An O atom (bonded to 2 In and 2 Zn; 2.96 Å from the defect) at an O vacancy (charge 0; the missing O was bonded to 1 In and 2 Zn; nearest metals In at 1.3 Å, Zn at 1.7 Å, Zn at 2.7 Å, Zn at 2.8 Å and Zn at 3.2 Å) in amorphous In-Ga-Zn oxide (In:Ga:Zn = 5:1:6) was studied in DFT-r2SCAN (remark: not checked against measurements; a learned potential made the glass; includes a lasting rearrangement of the glass; with the core hole its sign may differ), where its O 1s binding energy shift in the initial-state approximation, relative to the O mean in the pristine film equals -0.12 eV and its initial-state oxygen 1s core-electron binding energy minus that of the same atom without the defect equals 0.09 eV.

Within DFT-r2SCAN, an O atom (bonded to 1 In and 2 Ga; to 2 In and 1 Ga without the defect; 3.50 Å from the defect) at interstitial H (charge -1; as a hydroxyl; nearest metals In at 2.6 Å, In at 2.6 Å, Ga at 2.8 Å, Ga at 2.9 Å and In at 2.9 Å) in amorphous ternary oxide containing indium and gallium in a mole ratio of 2 to 1 (remark: not checked against measurements; a learned potential made the glass; it may ionize in a larger cell; metals trap two of the electrons, and in HSE06 such forms are almost never as stable as charge +1; includes a lasting rearrangement of the glass; without the cell's charged background, about 0.2 eV higher per unit of positive charge; with the core hole its sign may differ) is found to have an O 1s binding energy shift in the initial-state approximation, relative to the O mean in the pristine film of -0.89 eV and an initial-state oxygen 1s core-electron binding energy minus that of the same atom without the defect of -0.51 eV.

An O atom (bonded to 2 Ga and 1 Zn; 2.95 Å from the defect) at an O vacancy (charge 0; the missing O was bonded to 3 Ga; nearest metals Ga at 1.6 Å, Ga at 1.7 Å, Zn at 3.4 Å, Zn at 3.4 Å and Ga at 3.5 Å) in amorphous ternary oxide containing gallium and zinc in a mole ratio of 2 to 1 was studied in DFT-r2SCAN (remark: not checked against measurements; a learned potential made the glass; includes a lasting rearrangement of the glass; with the core hole its sign may differ), where its O 1s binding energy shift in the initial-state approximation, relative to the O mean in the pristine film equals -0.24 eV and its initial-state oxygen 1s core-electron binding energy minus that of the same atom without the defect equals 0.03 eV.

Within DFT-r2SCAN, an O atom (bonded to 2 Ga and 1 Zn; 2.91 Å from the defect) at an O vacancy (charge 0; the missing O was bonded to 1 Ga and 2 Zn; nearest metals Ga at 1.5 Å, Zn at 1.8 Å, Zn at 2.1 Å, Ga at 2.8 Å and Ga at 3.3 Å) in amorphous Ga-Zn oxide (Ga:Zn = 1:1) (remark: not checked against measurements; a learned potential made the glass; with the core hole its sign may differ) is found to have an O 1s binding energy shift in the initial-state approximation, relative to the O mean in the pristine film of 0.22 eV and an initial-state oxygen 1s core-electron binding energy minus that of the same atom without the defect of 0.12 eV.

An O atom (bonded to 3 In and 1 Zn; 3.34 Å from the defect) at interstitial H (charge +1; as a hydroxyl; nearest metals In at 2.6 Å, In at 2.8 Å, In at 2.9 Å, In at 2.9 Å and In at 3.1 Å) in amorphous ternary oxide containing indium and zinc in a mole ratio of 5 to 1 was studied in DFT-r2SCAN (remark: not checked against measurements; a learned potential made the glass; without the cell's charged background, about 0.2 eV higher per unit of positive charge; with the core hole its sign may differ), where its O 1s binding energy shift in the initial-state approximation, relative to the O mean in the pristine film equals 0.33 eV and its initial-state oxygen 1s core-electron binding energy minus that of the same atom without the defect equals 0.01 eV.

An O atom (neighbours Zn at 1.90 Å (which has 4 O), Zn at 1.92 Å (4 O), Zn at 1.96 Å (4 O), Zn at 2.16 Å (4 O); 3.8 Å from the defect) at an O vacancy holding one H (charge -1; as H on metal; the missing O was bonded to 2 In and 2 Zn; nearest metals Zn at 1.9 Å, In at 1.9 Å, Zn at 2.4 Å, In at 2.6 Å and Zn at 3.0 Å) in amorphous In-Zn oxide (In:Zn = 1:2) was studied in DFT-r2SCAN (remark: not checked against measurements; a learned potential made the glass; it may ionize in a larger cell; metals trap two of the electrons, and in HSE06 such forms are almost never as stable as charge +1; without the cell's charged background, about 0.2 eV higher per unit of positive charge; with the core hole its sign may differ), where its O 1s binding energy shift in the initial-state approximation, relative to the O mean in the pristine film equals -0.04 eV and its initial-state oxygen 1s core-electron binding energy minus that of the same atom without the defect equals 0.35 eV.

An O atom (bonded to 1 In and 2 Ga; 3.41 Å from the defect) at an O vacancy (charge 0; the missing O was bonded to 3 Ga; nearest metals Ga at 1.4 Å, Ga at 1.9 Å, Ga at 2.3 Å, In at 3.4 Å and Ga at 3.7 Å) in amorphous In-Ga oxide (In:Ga = 1:1) was studied in DFT-r2SCAN (remark: not checked against measurements; a learned potential made the glass; with the core hole its sign may differ), where its O 1s binding energy shift in the initial-state approximation, relative to the O mean in the pristine film equals -0.05 eV and its initial-state oxygen 1s core-electron binding energy minus that of the same atom without the defect equals 0.01 eV.

An O atom (bonded to 1 In and 2 Ga; 3.00 Å from the defect) at interstitial H (charge -1; as a hydroxyl; nearest metals Ga at 2.4 Å, In at 2.6 Å, Ga at 2.6 Å, Ga at 2.9 Å and In at 3.2 Å) in amorphous In-Ga oxide (In:Ga = 1:5) was studied in DFT-r2SCAN (remark: not checked against measurements; a learned potential made the glass; metals trap two of the electrons, and in HSE06 such forms are almost never as stable as charge +1; includes a lasting rearrangement of the glass; without the cell's charged background, about 0.2 eV higher per unit of positive charge; with the core hole its sign may differ), where its O 1s binding energy shift in the initial-state approximation, relative to the O mean in the pristine film equals 0.26 eV and its initial-state oxygen 1s core-electron binding energy minus that of the same atom without the defect equals -0.44 eV.

An O atom (bonded to 4 In; 3.55 Å from the defect) at an O vacancy with one H 2.7 Å away (charge -1; as H on metal; the missing O was bonded to 3 In; the metals nearest to the vacant site are Ga at 1.6 Å, In at 2.1 Å, In at 2.1 Å, In at 2.2 Å and In at 3.9 Å) in amorphous multicomponent oxide with In, Ga and Zn cations in a mole ratio of 10:1:1 was studied in DFT-r2SCAN (remark: not checked against measurements; a learned potential made the glass; it may ionize in a larger cell; metals trap two of the electrons, and in HSE06 such forms are almost never as stable as charge +1; without the cell's charged background, about 0.2 eV higher per unit of positive charge; with the core hole its sign may differ), where its O 1s binding energy shift in the initial-state approximation, relative to the O mean in the pristine film equals 0.20 eV and its initial-state oxygen 1s core-electron binding energy minus that of the same atom without the defect equals 0.03 eV.

An O atom (bonded to 1 In and 2 Ga; 1.67 Å from the defect) at interstitial H (charge -1; as a hydroxyl; nearest metals Ga at 2.4 Å, In at 2.6 Å, Ga at 2.7 Å, Ga at 2.8 Å and Ga at 3.1 Å) in amorphous ternary oxide containing indium and gallium in a mole ratio of 1 to 2 was studied in DFT-r2SCAN (remark: not checked against measurements; a learned potential made the glass; metals trap two of the electrons, and in HSE06 such forms are almost never as stable as charge +1; includes a lasting rearrangement of the glass; without the cell's charged background, about 0.2 eV higher per unit of positive charge; with the core hole its sign may differ), where its O 1s binding energy shift in the initial-state approximation, relative to the O mean in the pristine film equals -0.25 eV and its initial-state oxygen 1s core-electron binding energy minus that of the same atom without the defect equals 0.25 eV.

Within DFT-r2SCAN, an O atom (bonded to 3 In and 1 Zn; 3.21 Å from the defect) at an O vacancy with one H 3.2 Å away (charge -1; as H on metal; the missing O was bonded to 3 In and 1 Ga; the metals nearest to the vacant site are Zn at 1.4 Å, In at 1.8 Å, In at 2.3 Å, Ga at 3.0 Å and Ga at 3.5 Å) in amorphous InGaZnO4 of low density (5.53 g/cm³) (remark: not checked against measurements; a learned potential made the glass; metals trap two of the electrons, and in HSE06 such forms are almost never as stable as charge +1; includes a lasting rearrangement of the glass; without the cell's charged background, about 0.2 eV higher per unit of positive charge; with the core hole its sign may differ) is found to have an O 1s binding energy shift in the initial-state approximation, relative to the O mean in the pristine film of -0.35 eV and an initial-state oxygen 1s core-electron binding energy minus that of the same atom without the defect of -0.01 eV.

An O atom (bonded to 3 Ga; 2.74 Å from the defect) at an O vacancy holding one H (charge +1; as H on metal; the missing O was bonded to 3 Ga; nearest metals Ga at 1.9 Å, Ga at 1.9 Å, Ga at 2.2 Å, Ga at 3.2 Å and Ga at 3.4 Å) in a-Ga2O3 was studied in DFT-r2SCAN (remark: not checked against measurements; a learned potential made the glass; without the cell's charged background, about 0.2 eV higher per unit of positive charge; with the core hole its sign may differ), where its O 1s binding energy shift in the initial-state approximation, relative to the O mean in the pristine film equals -0.30 eV and its initial-state oxygen 1s core-electron binding energy minus that of the same atom without the defect equals 0.15 eV.

Within DFT-r2SCAN, an O atom (bonded to 3 Ga; 2.64 Å from the defect) at interstitial H (charge -1; as H on metal; nearest metals Ga at 1.6 Å, Ga at 2.1 Å, Ga at 2.5 Å, Ga at 3.0 Å and Ga at 3.7 Å) in amorphous ternary oxide containing gallium and zinc in a mole ratio of 5 to 1 (remark: not checked against measurements; a learned potential made the glass; usually not the lowest form at this charge; includes a lasting rearrangement of the glass; without the cell's charged background, about 0.2 eV higher per unit of positive charge; with the core hole its sign may differ) is found to have an O 1s binding energy shift in the initial-state approximation, relative to the O mean in the pristine film of -0.56 eV and an initial-state oxygen 1s core-electron binding energy minus that of the same atom without the defect of -0.34 eV.

An O atom (bonded to 2 In and 2 Zn; 2.88 Å from the defect) at interstitial H (charge -1; as a hydroxyl; nearest metals Zn at 2.4 Å, Zn at 2.5 Å, Zn at 2.5 Å, Zn at 2.6 Å and In at 3.0 Å) in amorphous ternary oxide containing indium and zinc in a mole ratio of 2 to 1 was studied in DFT-r2SCAN (remark: not checked against measurements; a learned potential made the glass; it may ionize in a larger cell; metals trap two of the electrons, and in HSE06 such forms are almost never as stable as charge +1; without the cell's charged background, about 0.2 eV higher per unit of positive charge; with the core hole its sign may differ), where its O 1s binding energy shift in the initial-state approximation, relative to the O mean in the pristine film equals -0.30 eV and its initial-state oxygen 1s core-electron binding energy minus that of the same atom without the defect equals -0.25 eV.

An O atom (bonded to 1 Ga and 2 Zn; 3.97 Å from the defect) at interstitial H (charge +1; as a hydroxyl; nearest metals Zn at 2.4 Å, Zn at 2.5 Å, Zn at 2.6 Å, Zn at 3.2 Å and Zn at 3.2 Å) in amorphous Ga-Zn oxide (Ga:Zn = 1:2) was studied in DFT-r2SCAN (remark: not checked against measurements; a learned potential made the glass; without the cell's charged background, about 0.2 eV higher per unit of positive charge; with the core hole its sign may differ), where its O 1s binding energy shift in the initial-state approximation, relative to the O mean in the pristine film equals -0.22 eV and its initial-state oxygen 1s core-electron binding energy minus that of the same atom without the defect equals 0.01 eV.

Within DFT-r2SCAN, an O atom (bonded to 2 In and 1 Zn; 1.64 Å from the defect) at an O vacancy holding two H (charge +2; as one H on metal and a hydroxyl; the missing O was bonded to 3 In; nearest metals In at 1.9 Å, In at 2.3 Å, In at 2.7 Å, Zn at 3.3 Å and Zn at 3.4 Å) in amorphous ternary oxide containing indium and zinc in a mole ratio of 1 to 1 (remark: not checked against measurements; a learned potential made the glass; includes a lasting rearrangement of the glass; without the cell's charged background, about 0.2 eV higher per unit of positive charge; with the core hole its sign may differ) is found to have an O 1s binding energy shift in the initial-state approximation, relative to the O mean in the pristine film of 0.36 eV and an initial-state oxygen 1s core-electron binding energy minus that of the same atom without the defect of 0.29 eV.

Within DFT-r2SCAN, an O atom (neighbours Ga at 1.85 Å (which has 4 O), Ga at 1.87 Å (4 O), In at 2.28 Å (6 O); 2.49 Å from the defect) at an O vacancy (charge 0; the missing O was bonded to 2 Ga and 1 Zn; nearest metals Ga at 1.6 Å, Zn at 1.7 Å, Ga at 2.2 Å, Ga at 2.6 Å and In at 3.3 Å) in amorphous multicomponent oxide with In, Ga and Zn cations in a mole ratio of 1:4:1 (remark: not checked against measurements; a learned potential made the glass; with the core hole its sign may differ) is found to have an O 1s binding energy shift in the initial-state approximation, relative to the O mean in the pristine film of 0.20 eV and an initial-state oxygen 1s core-electron binding energy minus that of the same atom without the defect of 0.49 eV.

An O atom (bonded to 3 In; to 4 In without the defect; 2.54 Å from the defect) at an O vacancy (charge +2; the missing O was bonded to 3 In; nearest metals In at 2.2 Å, In at 2.4 Å, In at 2.6 Å, In at 3.0 Å and In at 3.4 Å) in a-In2O3 was studied in DFT-r2SCAN (remark: not checked against measurements; a learned potential made the glass; without the cell's charged background, about 0.2 eV higher per unit of positive charge; with the core hole its sign may differ), where its O 1s binding energy shift in the initial-state approximation, relative to the O mean in the pristine film equals 0.35 eV and its initial-state oxygen 1s core-electron binding energy minus that of the same atom without the defect equals 0.27 eV.

An O atom (bonded to 2 In and 2 Zn; 2.60 Å from the defect) at interstitial H (charge +1; as a hydroxyl; nearest metals Zn at 2.4 Å, Zn at 2.4 Å, In at 2.5 Å, In at 2.6 Å and In at 2.7 Å) in amorphous multicomponent oxide with In, Ga and Zn cations in a mole ratio of 2:1:3 was studied in DFT-r2SCAN (remark: not checked against measurements; a learned potential made the glass; without the cell's charged background, about 0.2 eV higher per unit of positive charge; with the core hole its sign may differ), where its O 1s binding energy shift in the initial-state approximation, relative to the O mean in the pristine film equals 0.05 eV and its initial-state oxygen 1s core-electron binding energy minus that of the same atom without the defect equals 0.03 eV.

Within DFT-r2SCAN, an O atom (bonded to 2 In and 1 Ga; 2.56 Å from the defect) at an O vacancy with one H 4.2 Å away (charge -1; as H on metal; the missing O was bonded to 2 In and 2 Ga; the metals nearest to the vacant site are In at 1.6 Å, Zn at 1.8 Å, Ga at 1.9 Å, Ga at 3.1 Å and Ga at 3.6 Å) in amorphous In-Ga-Zn oxide (In:Ga:Zn = 2:3:1) (remark: not checked against measurements; a learned potential made the glass; it may ionize in a larger cell; metals trap two of the electrons, and in HSE06 such forms are almost never as stable as charge +1; without the cell's charged background, about 0.2 eV higher per unit of positive charge; with the core hole its sign may differ) is found to have an O 1s binding energy shift in the initial-state approximation, relative to the O mean in the pristine film of -0.59 eV and an initial-state oxygen 1s core-electron binding energy minus that of the same atom without the defect of -0.08 eV.

An O atom (bonded to 2 Ga and 1 Zn; 2.77 Å from the defect) at an O vacancy holding one H (charge +1; as H on metal; the missing O was bonded to 2 Ga and 2 Zn; nearest metals Zn at 1.8 Å, Ga at 1.9 Å, Ga at 2.4 Å, Zn at 2.4 Å and Ga at 3.5 Å) in amorphous multicomponent oxide with In, Ga and Zn cations in a mole ratio of 1:3:6 was studied in DFT-r2SCAN (remark: not checked against measurements; a learned potential made the glass; without the cell's charged background, about 0.2 eV higher per unit of positive charge; with the core hole its sign may differ), where its O 1s binding energy shift in the initial-state approximation, relative to the O mean in the pristine film equals 0.39 eV and its initial-state oxygen 1s core-electron binding energy minus that of the same atom without the defect equals -0.05 eV.

An O atom (bonded to 2 Ga and 1 Zn; 2.90 Å from the defect) at an O vacancy holding one H (charge -1; as H on metal; the missing O was bonded to 1 In, 1 Ga and 1 Zn; nearest metals Zn at 1.7 Å, Ga at 1.9 Å, In at 2.6 Å, Ga at 3.0 Å and Ga at 3.4 Å) in amorphous multicomponent oxide with In, Ga and Zn cations in a mole ratio of 1:2:1 was studied in DFT-r2SCAN (remark: not checked against measurements; a learned potential made the glass; it may ionize in a larger cell; metals trap two of the electrons, and in HSE06 such forms are almost never as stable as charge +1; without the cell's charged background, about 0.2 eV higher per unit of positive charge; with the core hole its sign may differ), where its O 1s binding energy shift in the initial-state approximation, relative to the O mean in the pristine film equals 0.04 eV and its initial-state oxygen 1s core-electron binding energy minus that of the same atom without the defect equals -0.10 eV.

Within DFT-r2SCAN, an O atom (bonded to 3 In and 1 Ga; 3.00 Å from the defect) at an O vacancy (charge +2; the missing O was bonded to 4 In; nearest metals In at 2.5 Å, In at 2.6 Å, In at 2.7 Å, In at 2.8 Å and Ga at 2.9 Å) in amorphous ternary oxide containing indium and gallium in a mole ratio of 3 to 1 (remark: not checked against measurements; a learned potential made the glass; without the cell's charged background, about 0.2 eV higher per unit of positive charge; with the core hole its sign may differ) is found to have an O 1s binding energy shift in the initial-state approximation, relative to the O mean in the pristine film of 0.12 eV and an initial-state oxygen 1s core-electron binding energy minus that of the same atom without the defect of 0.33 eV.

Within DFT-r2SCAN, an O atom (neighbours Zn at 2.05 Å (which has 4 O), In at 2.08 Å (4 O), In at 2.10 Å (6 O), In at 2.17 Å (5 O); 2.25 Å from the defect) at an O vacancy (charge +2; the missing O was bonded to 1 In and 3 Zn; nearest metals Zn at 1.9 Å, Zn at 2.4 Å, Zn at 2.4 Å, In at 2.6 Å and Zn at 3.1 Å) in amorphous multicomponent oxide with In, Ga and Zn cations in a mole ratio of 2:1:2 (remark: not checked against measurements; a learned potential made the glass; without the cell's charged background, about 0.2 eV higher per unit of positive charge; with the core hole its sign may differ) is found to have an O 1s binding energy shift in the initial-state approximation, relative to the O mean in the pristine film of 0.61 eV and an initial-state oxygen 1s core-electron binding energy minus that of the same atom without the defect of 0.81 eV.

An O atom (bonded to 1 In and 2 Ga; 2.50 Å from the defect) at an O vacancy with one H 2.7 Å away (charge -1; as H on metal; the missing O was bonded to 2 In and 1 Ga; the metals nearest to the vacant site are In at 1.5 Å, Ga at 1.7 Å, In at 2.9 Å, Zn at 3.2 Å and In at 3.3 Å) in amorphous multicomponent oxide with In, Ga and Zn cations in a mole ratio of 3:1:1 was studied in DFT-r2SCAN (remark: not checked against measurements; a learned potential made the glass; metals trap two of the electrons, and in HSE06 such forms are almost never as stable as charge +1; includes a lasting rearrangement of the glass; without the cell's charged background, about 0.2 eV higher per unit of positive charge; with the core hole its sign may differ), where its O 1s binding energy shift in the initial-state approximation, relative to the O mean in the pristine film equals -0.29 eV and its initial-state oxygen 1s core-electron binding energy minus that of the same atom without the defect equals 0.05 eV.

Within DFT-r2SCAN, an O atom (bonded to 3 In and 1 Ga; 2.98 Å from the defect) at interstitial H (charge -1; as a hydroxyl; nearest metals Ga at 2.3 Å, Zn at 2.6 Å, In at 2.7 Å, Ga at 2.8 Å and In at 2.8 Å) in amorphous In-Ga-Zn oxide (In:Ga:Zn = 3:1:2) (remark: not checked against measurements; a learned potential made the glass; it may ionize in a larger cell; metals trap two of the electrons, and in HSE06 such forms are almost never as stable as charge +1; without the cell's charged background, about 0.2 eV higher per unit of positive charge; with the core hole its sign may differ) is found to have an O 1s binding energy shift in the initial-state approximation, relative to the O mean in the pristine film of -0.31 eV and an initial-state oxygen 1s core-electron binding energy minus that of the same atom without the defect of -0.04 eV.